First-principles data

Calculations on Mg2MoO4 (space group P4122) with r2SCAN+U (remark: without scattering by spins) yield a κ_L along a at room temperature (BTE, r2SCAN+U) of 15.22 W/(m K), a lattice thermal conductivity along the b axis at room temperature (BTE, r2SCAN+U) of 15.22 W/(m K), a r²SCAN+U Boltzmann transport lattice thermal conductivity κ_lat along [001] at room temperature of 13.83 W/(m K), a lattice thermal conductivity along the most conductive direction at room temperature (BTE, r2SCAN+U) of 15.22 W/(m K) and an orientation-averaged κ_ph at room temperature with all elements monoisotopic (Boltzmann transport, r2SCAN with a Hubbard U correction) of 15.26 W/(m K). With r2SCAN+U, we obtain for rock-salt MnO (space group Fm-3m) (remark: without scattering by spins) a κ_L along a at room temperature (BTE, r2SCAN+U) of 14.55 W/(m K), a lattice thermal conductivity along the b axis at room temperature (BTE, r2SCAN+U) of 14.55 W/(m K), a r²SCAN+U Boltzmann transport lattice thermal conductivity κ_lat along [001] at room temperature of 14.55 W/(m K), a lattice thermal conductivity along the most conductive direction at room temperature (BTE, r2SCAN+U) of 14.55 W/(m K) and an orientation-averaged κ_ph at room temperature with all elements monoisotopic (Boltzmann transport, r2SCAN with a Hubbard U correction) of 14.55 W/(m K). In experiments on it, the thermal conductivity is 11.8 W/(m K) (manganosite, 298 K) and the thermal conductivity is 11 W/(m K) (298 K). Calculations on tetragonal PbTiO3 (space group P4mm) with r2SCAN+U yield a κ_L along a at room temperature (BTE, r2SCAN+U) of 6.76 W/(m K), a lattice thermal conductivity along the b axis at room temperature (BTE, r2SCAN+U) of 6.76 W/(m K), a r²SCAN+U Boltzmann transport lattice thermal conductivity κ_lat along [001] at room temperature of 3.81 W/(m K), a lattice thermal conductivity along the most conductive direction at room temperature (BTE, r2SCAN+U) of 6.76 W/(m K), a phonon mean free path at 50% cumulative lattice thermal conductivity at room temperature (BTE, r2SCAN+U) of 24.9 nm and an orientation-averaged κ_ph at room temperature with all elements monoisotopic (Boltzmann transport, r2SCAN with a Hubbard U correction) of 5.79 W/(m K). As measured, it has a thermal conductivity of 2 W/(m K) (single crystal).